Computed values

1. In2CS in R3m, (11-20) surface, 7.7 Å film: PBE0 E_vac − E_CBM 3.84 eV
2. Al3 As2 B1 Sb2 in Pmm2, #25, Si-on-B substitution, 1 out of 4: PBE (remark: doubtful) substitution energy -1.24 eV
3. Ru2CoNi3Al6 in Cmmm, (010) surface, 6.2 Å film: PBE calculated band gap 0.00 eV
4. Hg2ZnS2Se in P3m1, (11-20) surface, 6.2 Å film: LDA E_vac − E_CBM 4.84 eV
5. hafnium zirconium niobium nitride Hf2Zr3NbN6 in P3m1, #156, vanadium-on-Nb substitution, 1 out of 4: PBEsol substitution energy 1.02 eV
6. titanium iridium silicide TiIrSi2 in P2_1/m, #11, (010) facet, 8.0 Å slab: PET-MAD-S 1.6 (machine-learned potential) surface energy per unit area 1.45 J/m^2
7. Ge1 Si1 Sn1 in P-3m1, #164, P-on-Si substitution, 12.5% P substitution: PBEsol lattice parameter along the a axis 4.168 Å, unit-cell edge length c 10.12 Å, average nearest-neighbor distance at the 4-coordinate dopant site 2.465 Å, change in cell volume per atom -0.202 %
8. Hg3 S1 Te2 in P3m1, #156, vanadium-on-Hg substitution (next to 4 Te), 1 out of 12: r2SCAN (remark: doubtful: the moment doesn't fit the electron count, so bands are partly filled on this k-mesh) total magnetization of the cell 2.778 μ_B, maximum local spin moment 2.404 μ_B
9. sodium copper cobalt oxide NaCuCo2O4 in P-1, #2: revPBE (remark: doubtful) m_e* 0.91 mₑ
10. HfSn3Se8, sheet: r2SCAN E_vac − E_CBM 5.72 eV
11. AlN in Fm-3m, (110) surface, 21.5 Å film: r2SCAN average distance from each atom to its closest neighbor 1.983 Å, slab thickness between the outermost nuclei 19.89 Å, minimum nearest-neighbour distance 1.914 Å
12. tantalum tungsten silicide TaWSi4 in C2/m, #12, neutral W-site vacancy, 36 atoms per supercell, pure elements as reference: PBEsol defect formation energy 3.94 eV